{"formula": "Ta4ReWMnV", "sg": "Pmm2, no. 25", "xc": "HSE06", "average DOS within approximately ±0.4 eV of the Fermi level [states/eV per atom]": 0.528}
{"formula": "Sc3Au2Cu", "sg": "P-3m1, no. 164", "xc": "HSE06", "average DOS within approximately ±0.4 eV of the Fermi level [states/eV per atom]": 0.520}